Simulation summary

Q: What does r2SCAN+rVV10 give for cesium iron titanium sulfide (Cs₂FeTiS₄) (space group Fddd)?
A: The separation of the two highest valence bands in the VBM spin channel is 0.50 eV.

Task: estimate the r2SCAN+U result for lead manganese oxide (PbMn₂O₆) (space group P-31m).
Answer: separation of the two highest valence bands in the VBM spin channel 0.02 eV

Q: What does r2SCAN+U give for Sr2Fe2(PO4)3F2 (space group P-1)?
A: The separation of the two highest valence bands in the VBM spin channel is 0.00 eV.

Q: What does r2SCAN+U give for barium manganese ruthenium oxide (Ba₃Mn₂RuO₉) (space group R3m)?
A: The separation of the two highest valence bands in the VBM spin channel is 0.52 eV.